DFT results

non-crystalline In-Zn oxide of metal composition In:Zn = 2:1, In atom (bonded to 6 O and 1 H; to 6 O without the defect; 2.11 Å from the defect) at interstitial H (charge -1; as H on metal; nearest metals In at 1.7 Å, Zn at 1.8 Å, In at 2.1 Å, In at 3.3 Å and In at 3.4 Å)
functional: DFT-r2SCAN
remark: not checked against measurements; a learned potential made the glass; usually not the lowest form at this charge; without the cell's charged background, about 0.2 eV higher per unit of positive charge; with the core hole its sign may differ
In 1s binding energy shift in the initial-state approximation, relative to the In mean in the pristine film: 0.04 eV
In 1s binding energy shift in the initial-state approximation, relative to the same atom without the defect: 0.04 eV

H-Si(100)(2×1) with one Si-H bond on each dimer atom, one impact of a neutral 5 eV H atom, normal incidence aimed 1.92 Å from one Si and 0.14 Å from another, these lying 1.2 Å and 2.5 Å below the top respectively, slab at 0 K, host's highest atom as depth zero with negative values above it
functional: r2SCAN molecular dynamics
remark: one trajectory, not a mean
E$_{kin}$ of the slab at 12.9 fs: 0.13 eV
E$_{kin}$ of the slab at 13.2 fs: 0.23 eV
E$_{kin}$ of the slab at 18 fs: 0.69 eV
E$_{kin}$ of the slab at 24.4 fs: 0.47 eV
E$_{kin}$ of the slab at 31.1 fs: 0.25 eV
E$_{kin}$ of the slab at 35.6 fs: 0.26 eV

wurtzite AlN(0001) thin-film capacitor with its top and bottom Pt(111) electrodes shorted together, 8 cation planes thick, fcc Pt strained to fit the film, abrupt single-domain model, with 1/3 N removed for each outermost cation at its top interface, polarized away from the top interface
functional: TASK on r2SCAN+rVV10 geometries
remark: not checked against measurements; an electrode reconstructed; an electrode reconstructed in the reference capacitor
ΔΦ$_{Bn}$ (top interface, vs. stoichiometric interface): -0.68 eV

alpha-Al$_2$O$_3$ (space group R$\bar{3}$c), La-for-Al substitution adjacent to a La-for-Al substitution (La$_{Al}$–La$_{Al}$), charge +1, spin 1/2, about C1 symmetry, nucleus: La with 10 O at 2.11 to 3.05 Å, part of the defect, 2.64 Å from the atom with the most spin
functional: DD-PBE0 on HSE06 geometries
remark: the isotropic part lacks core polarization
¹³⁹La Fermi contact hyperfine coupling: -31.9 MHz
anisotropic ¹³⁹La hyperfine coupling constant b (A∥ = a + 2b): 4.23 MHz

rhombohedral perovskite AlLaO$_3$, interstitial Co (Co$_{i}$) diffusion, path: the lowest for long-range travel, charge 0
functional: DFT-r2SCAN
remark: rough, as the host's stress is far from linear; a rival form or path lies close; the supercell may bias an open shell's anisotropy; depends on the cell's size; not checked against measurements
energy barrier to migration with the cell volume changed hydrostatically by -1.5%: 1.566 eV
energy barrier to migration with the cell volume changed hydrostatically by +1.5%: 1.363 eV

CH$_3$Br on a C54 TiSi$_2$(131) surface terminated by both Si and Ti atoms (indexed with a < b < c)
functional: detailed balance with unit sticking on optB88-vdW//rev-vdW-DF2
remark: the same calculation in rev-vdW-DF2 missed its lab check on binding energies
base-10 logarithm of the desorption rate constant in s⁻¹ at 200 °C: 4.9
base-10 logarithm of the desorption rate constant in s⁻¹ at 300 °C: 6.6
base-10 logarithm of the desorption rate constant in s⁻¹ at 400 °C: 7.8

reaction Ir(CH2CHCHCH2)(Cp)* → Ir(CH2CHCCH2)(Cp)* + H* on Ir(111) precovered with 5.6 CO per nm², slab cell with a surface area of 1.61 nm²
functional: r2SCAN+rVV10//rev-vdW-DF2
remark: the same calculation in rev-vdW-DF2 missed its lab check on clean surfaces' barriers; the barrier may be too low, as DFT didn't follow the whole path; any barrier to entering the layer is left out; the saddle is mainly another motion than the bond's breaking
TS energy vs. gas-phase reactant: -1.03 eV

hydroxylated monoclinic ZrO$_2$($\bar{1}$11) with 4.5×10¹⁴ cm⁻² bridging OH groups, reaction (O)2Zr(NEtMe)2* + H2O → (O)2Zr(NEtMe)(OH)* + HNEtMe (co-reactant's ligand exchange; following O-H* + Zr(NEtMe)4 → O-Zr(NEtMe)3* + HNEtMe and then O-H* + O-Zr(NEtMe)3* → (O)2Zr(NEtMe)2* + HNEtMe; the grafted Zr is bonded to four O of the surface), in-plane supercell area 1.33 nm²
functional: HSE06-D3(BJ)//r2SCAN+rVV10
remark: not checked against measurements; the reference surface relaxed to a lower form
E$_{rxn}$ at the most stable site found (separated products vs. separated reactants): -0.39 eV

hydroxylated monoclinic HfO$_2$($\bar{1}$11) surface (2.3 terminal OH/nm², 2.3 bridging OH/nm²), Si atom (bonded to F and 3 C) of intact adsorbed SiMe3F, areal coverage of 0.76 per square nanometer
functional: PBEsol ΔSCF on r2SCAN+rVV10 geometries
remark: its lab check passed, but had no case like this; at best metastable, as a reacted form is lower
Si 2p3/2 core-level binding energy (CLBE, from the surface's pre-adsorption vacuum level, aligned to one measured peak): 106.99 eV

O$_4$SiZr (space group I4$_1$/amd), H interstitial adjacent to a La-for-Zr substitution (H$_{i}$–La$_{Zr}$), charge -1, spin 1/2, about C1 symmetry, nucleus: O with 1 Si at 1.61 Å and 2 Zr at 2.18 to 2.21 Å, 2.21 Å from the atom with the most spin
functional: DFT-HSE06
remark: this charge is never the stable one
atomic p spin population ρ$_p$ (PAW sphere): 0.004 electrons

the reaction MoO2F2* → MoO2F* + F* on Mo(110) precovered with 3.6 C2H5 per nm², 1.12 nm² cell
functional: harmonic transition-state theory on rev-vdW-DF2
remark: this method missed its lab check on clean surfaces' barriers; may be too fast, as any rise to the separated fragments isn't counted
log10(k$_1$/s⁻¹), forward step, T = 200 °C: 7.7
log10(k$_1$/s⁻¹), forward step, T = 300 °C: 8.6
log10(k$_1$/s⁻¹), forward step, T = 400 °C: 9.3
log10 of the reactive sticking coefficient at 300 °C, neglecting site blocking by the layer: 0.0

beta-N$_4$Si$_3$ (space group P6$_3$/m), Hf-for-Si substitution adjacent to a C-for-Si substitution (Hf$_{Si}$–C$_{Si}$), charge +1, spin 1/2, about C1 symmetry, nucleus: Si with 4 N at 1.73 Å, 1.73 Å from the atom with the most spin
functional: DFT-HSE06
remark: the isotropic part lacks core polarization
²⁹Si HFC A$_{xx}$ (principal value of smallest magnitude): 30.0 MHz
²⁹Si hyperfine parameter A$_2$ (principal values ordered by magnitude): 30.9 MHz
²⁹Si principal hyperfine coupling constant of largest magnitude: 32.2 MHz

AlSc (space group Pm$\bar{3}$m), vacancy-assisted Pd migration, substitutional on the Al site, paired with V_Al
functional: DFT-r2SCAN
remark: not checked against measurements
vacancy–solute binding energy, positive for attraction: 0.23 eV

Al$_3$Sc (space group Pm$\bar{3}$m), Cu₃Au-type, simple shear on the (001) plane in the [110] direction, other stress components relaxed
functional: DFT-r2SCAN
separation of the neighboring aluminum atoms pulled apart most when sheared to 17.5% strain: 3.131 Å
separation of the neighboring aluminum atoms pulled apart most when sheared to 21% strain: 3.192 Å

Ti atom inserted into amorphous Ni$_{55}$W$_{45}$, starting positions at the largest voids, after relaxation, mean over sites
functional: DFT-r2SCAN
remark: a learned potential made the glass
Ti Bader charge at the local minimum: 1.36 e
Bader volume of Ti at rest: 9.5 Å^3
on-site magnetic moment of titanium in its relaxed configuration: 0 μB
shortest Ti–X distance (X = any atom), relaxed geometry: 2.43 Å

Ru (space group P63/mmc), ordered alloy with Ca on 1 of 16 Ru sites, neutral Ru15Ca cell of symmetry P-6m2, in tension along [0001], other stresses relaxed
functional: DFT-r2SCAN
remark: run without spin, though a magnetic state lies lower at the highest stress
lateral strain ε$_{lat}$ parallel to [2$\bar{1}$$\bar{1}$0] at 1% axial extension: -0.2 %
lateral strain ε$_{lat}$ parallel to [2$\bar{1}$$\bar{1}$0] at 2.5% axial extension: -0.6 %
lateral strain ε$_{lat}$ parallel to [2$\bar{1}$$\bar{1}$0] at 5% axial extension: -1.1 %
lateral strain ε$_{lat}$ parallel to [2$\bar{1}$$\bar{1}$0] at 7.5% axial extension: -1.5 %
lateral strain ε$_{lat}$ parallel to [2$\bar{1}$$\bar{1}$0] at 10% axial extension: -2.0 %
lateral strain ε$_{lat}$ parallel to [2$\bar{1}$$\bar{1}$0] at 12.5% axial extension: -2.4 %

clean a-InGaZnO$_4$ surface, etch step F2(g) → F (on 1 O) + F (on 2 Zn) (F2 breaking its F-F bond), A$_{cell}$ = 1.16 nm²
functional: HSE06-D3(BJ)//r2SCAN+rVV10
remark: not checked against measurements; a lower product lies off this path; one patch of a glass that a learned potential made
relative energy of the product (separated reactants = 0): -2.55 eV

diffusive transport of bismuth along the Rh(111)/TiN(111) coincidence interface (TiN terminated by Ti), periodic interface cell with 16:13 surface cells, 13.9° between the lattices, TiN strain -0.4% × -0.4%
functional: DFT-r2SCAN
remark: this method missed its lab check; an idealized interface
activation energy for migration of the Bi–vacancy pair on Rh sites along [$\bar{1}$01]: 1.98 eV
activation energy for migration of the Bi–vacancy pair on Rh sites along [1$\bar{2}$1]: 1.98 eV

(OH + H)/Si$_{0.5}$Ge$_{0.5}$(100) (Si–OH and Ge–H on each dimer, alternate sides of the row), C atom (in C11H24N3Zr; bonded to 3 H and N; one of 6 alike) of reacted ZrCp(NMe2)3 (turned into C11H24N3Zr (with H from the slab, on O)), areal coverage of 0.82 per square nanometer
functional: r2SCAN+rVV10
remark: one random arrangement of the alloy; other products may be lower
min. C-H bond distance: 1.09 Å
max. C-H bond distance: 1.10 Å
C-N bond distance: 1.45 Å
height z (z = 0 at the top heavy atom of the adsorbate-free surface): 5.1 Å

Si-rich a-SiN:H with 13 at.% H (Si$_{52}$N$_{56}$H$_{16}$ model), reaction Si-Si + NH3 → Si-NH2 + H-Si of one molecule with one Si-Si bond, at one 2.37 Å bond picked as typical, with the attacked Si bonded to 2 N and 2 Si, and the leaving Si to 1 H, 2 N and 1 Si at angles of 100°, 114° and 119° to the bond
functional: r2SCAN on r2SCAN+rVV10 geometries
remark: barely checked against measurements; the glass is a bond-switching model; other bonds change too; probably about 0.2 eV too low, to judge by coupled cluster on molecules; the highest of 2 saddles; a higher saddle may lie on the way
reaction barrier measured from the free molecule and the empty glass: 3.09 eV
barrier to reaction from the molecule's energetically most favourable state beside the bond: 3.43 eV

RP Ba$_4$Hf$_3$O$_{10}$, (001) film strained biaxially by -2%, Cmce (formerly Cmca), ideal RP cell axes, a ≤ b
functional: DFT (LDA)
remark: not checked against measurements
cell parameter a: 4.043 Å
unit-cell dimension b: 4.043 Å
c-axis length: 30.166 Å
cell volume divided by the number of formula units: 246.52 Å^3
average inter-octahedral bond angle at the shared anions: 170.4 degrees

Si$_2$W (space group I4/mmm), vacancy-assisted Ir migration, starting from an Ir_Si–V_Si pair, whose minimum-energy arrangement puts Ir on the W sublattice
functional: DFT-r2SCAN
remark: this method missed its lab check; may not be converged with the cell's size; an upper bound; sensitive to the numerical settings
extrinsic diffusion activation energy (fixed vacancy concentration): 0.34 eV

Si diffusion along the Al Σ5(001) twist GB (fcc)
functional: DFT-PBEsol
remark: the same calculation in r2SCAN missed its lab check
ΔE$_{seg}$ (reference: most stable solute site in bulk Al, negative = segregation favored): -0.20 eV

clean (10$\bar{1}$0)-oriented GaN surface, F atom (bonded to 2 Ga of the surface) of reacted NF3 (split into N2 (with N from the slab, on Ga) and 3 × F (on Ga)), areal coverage of 1.01 per square nanometer
functional: r2SCAN ΔSCF on r2SCAN+rVV10 geometries
remark: not checked against measurements; other products may be lower
ΔBE(F 1s) vs. F bonded to N in NF$_3$(g): -4.24 eV
initial-state contribution to the F 1s core-level shift relative to F bonded to N in gas-phase NF$_3$: -1.95 eV
final-state effect on the F 1s core-electron binding energy shift from F bonded to N in gaseous NF$_3$: -2.29 eV